First-principles data

Crystal & Case & Theory & Remark & Arrhenius activation energy for desorption of the gaseous product at 250 °C [eV] & log10 of the desorption rate constant of the gaseous product in s⁻¹ at 250 °C \\
\hline
methylated amorphous SiO2 (a model of SiOCH), with 2.8 Si-CH3 and 1.4 OH per nm² & reaction O-H* + AlMe3 → O-AlMe2* + CH4 (AlMe3 = trimethylaluminium), 1.45 nm² cell, gas at 10 Pa & transition-state theory on HSE06-D3(BJ)//r2SCAN+rVV10 & not checked against measurements; one patch of a glass that a learned potential made; the slab may have a lower form & 0.06 & 12.8 \\